[SevenNet-0 (machine-learned potential)] YNiPb [#194] (remark: without LO-TO splitting): highest zone-center phonon frequency = 169 cm-1
[DFT-LDA] SnO2 [Pbca]: theoretical band gap = 1.0 eV; vs measured: SnO2 (phase not stated): band gap 3.5 eV (before swift heavy ion irradiation)